DFT results

1. AlNbCl8 (P41): r²SCAN+rVV10 volume 30 Å³/atom